Computed values

1. Co (space group P63/mmc), step along [-12-10] (that of faces tilted towards (0001)) on the (10-11) surface, unreconstructed, terrace ending in a close pair of planes, one layer high, from the vicinal (30-34) surface with terraces 14.5 Å wide, lowest-energy edge termination in PBEsol, whose least coordinated atom is Co with 7 neighbours: LDA on rescaled PBEsol geometries (remark: such dipoles came out smaller than the few measured ones) step dipole moment per period (positive if it lowers the work function) 0.132 D